{"compound": "Cu6In2SnSb", "space_group": "Pmm2", "method": "OFR2", "remark": "doubtful: it includes the strain energy of another functional's geometry", "formation energy [eV per atom]": 0.09}
{"compound": "Al3AuCa3Ge2", "space_group": "P31m, #157", "system": "Pb_Al, substituted fraction x = 1/9", "method": "HSE", "ΔE_sub [eV]": 0.89}
{"compound": "Ag2Cu7", "space_group": "C2/m", "system": "neutral Cu vacancy (next to 3 Ag and 9 Cu), 27-atom cell", "method": "r2SCAN+rVV10", "density of electronic states g(E) within roughly 0.4 eV on either side of the Fermi level [states/eV per atom]": 0.286}
{"compound": "Co2Ti2Y", "space_group": "I4/mmm, #139", "system": "(100)-oriented surface, 16.4 Å thick", "method": "HISS", "work function Φ [eV]": 3.53}
{"compound": "Nb8Fe", "space_group": "Fmmm", "system": "(010) surface, 4.8 Å film", "method": "r²SCAN", "surface energy σ [J/m^2]": 2.49}
{"compound": "MgSc2Pt2", "space_group": "P4/mbm", "system": "(100) surface, 11.2 Å film", "method": "LDA", "remark": "doubtful", "density of electronic states g(E) within roughly 0.2 eV on either side of the Fermi level [states/eV per atom]": 0.809}
{"compound": "IrGa2", "space_group": "P-62m", "system": "(10-10) surface, 18.4 Å film", "method": "r²SCAN", "work function Φ [eV]": 4.82}
{"compound": "Mg2PN3", "space_group": "Cmc21", "system": "Ag substituting for Mg, 1 in 16", "method": "r2SCAN+rVV10", "total spin moment per cell [μB]": 1, "maximum atom-resolved spin moment [μB]": 0.263}
{"compound": "Ag2SrBaP2", "space_group": "P-3m1, #164", "system": "Ge_P, substituted fraction x = 1/8", "method": "PET-OMat-S+D3(BJ) (machine-learned potential)", "ΔE_sub [eV]": 1.24}
{"compound": "SrBeAsH", "space_group": "P3m1", "system": "(11-20) surface, 7.9 Å film", "method": "PBEsol+D3(BJ)", "VBM depth below vacuum [eV]": 4.19}
{"compound": "BaCoF6", "space_group": "R-3m", "system": "(11-20) surface, 3.6 Å film", "method": "r2SCAN+SOC", "maximum atom-resolved spin moment [μB]": 3.453, "maximum on-site orbital magnetic moment (absolute value) [μB]": 0.036}
{"compound": "Ni8Sb", "space_group": "I4/mmm", "system": "(100) surface, 11.3 Å film", "method": "r²SCAN", "net spin moment [μ_B/atom]": 0.43}
{"compound": "PtCuZn3", "space_group": "C2/c", "system": "(001) surface, 8.7 Å film", "method": "HSE", "remark": "doubtful", "density of electronic states g(E) within roughly 0.2 eV on either side of the Fermi level [states/eV per atom]": 0.292}
{"compound": "Fe5Al8", "space_group": "I-43m", "system": "Zn substituting for Fe (13-fold site), 1 in 10", "method": "r²SCAN", "density of electronic states g(E) within roughly 0.4 eV on either side of the Fermi level [states/eV per atom]": 0.390, "degree of spin polarisation around E_F [%]": -25.12, "total spin moment per cell [μB]": 13.79, "maximum atom-resolved spin moment [μB]": 2.279}
{"compound": "Ni9Ti2Zr", "space_group": "C2/m, #12", "system": "Mg_Ti, substituted fraction x = 1/6", "method": "HSE", "density of electronic states g(E) within roughly 0.4 eV on either side of the Fermi level [states/eV per atom]": 0.261}
{"compound": "Ga5NiIr6", "system": "(001) slab, thickness ≈ 13 Å, indexed as {110} in the underlying cubic cell, Cd substituted for the outermost Ga", "method": "HSE", "calculated electronic band gap [eV]": 0.00}
{"compound": "Al2Ti", "space_group": "Pmmn, #59", "system": "neutral H_i, 24-atom supercell, Al-rich conditions", "method": "TPSS", "remark": "doubtful: it includes the strain energy of another functional's geometry", "defect formation energy [eV]": -0.62}
{"compound": "RhIr3La2Ge4", "space_group": "P-4m2, #115", "system": "neutral V_Ge (site 3 of 3), 30-atom cell, μ_i = μ_i(pure element)", "method": "r²SCAN", "defect formation energy [eV]": 3.51}
{"compound": "InAgGeS4", "space_group": "I-4, #82", "system": "Sn_In, substituted fraction x = 1/5", "method": "N12", "remark": "doubtful: the k-mesh, or the interpolation on it, may be too coarse", "total spin moment per cell [μB]": 0.928}
{"compound": "Ta3C2", "space_group": "R-3m, #166", "system": "(11-20)-oriented surface, 6.2 Å thick", "method": "r²SCAN", "average nearest-neighbor distance [Å]": 2.098, "film thickness t from the outermost nuclear positions [Å]": 4.682, "shortest interatomic distance d_min [Å]": 2.034}
{"compound": "Sn2Ta", "space_group": "P3112, #151", "system": "neutral O_i, 27 atoms/cell", "method": "MVS", "density of electronic states g(E) within roughly 0.4 eV on either side of the Fermi level [states/eV per atom]": 0.351}
{"compound": "BiGaPt5", "space_group": "P4/mmm, #123", "system": "Sn_Bi, substituted fraction x = 1/4", "method": "r²SCAN", "a [Å]": 3.961, "unit-cell edge length c [Å]": 7.712, "mean dopant–neighbour distance over the 8 closest atoms [Å]": 2.753, "change in cell volume per atom [%]": -0.994}
{"compound": "InLaSr2Te4", "space_group": "P2/m, #10", "system": "neutral La_Sr (site 1 of 2), 32 atoms/cell", "method": "GGA-PBEsol", "calculated occupied-unoccupied gap [eV]": 0.000}
{"compound": "InCoSc3", "space_group": "P63/mmc, #194", "system": "(10-10)-oriented surface, 5.9 Å thick", "method": "r2SCAN+rVV10", "work function Φ [eV]": 3.72}